Simulation summary

AgPt (space group Fd-3m, cubic) was studied in DFT (r2SCAN), where its density equals 15.73 g/cc, its average distance from each atom to its closest neighbor equals 2.828 angstrom, its cell length a equals 7.998 angstrom and its average distance from the Pt site to its 12 nearest neighbors equals 2.828 angstrom.

Within PET-OMat-S (machine-learned potential), Ga2Au2Pd3 (space group C2/m, monoclinic) is found to have a bulk modulus B of 106 GPa.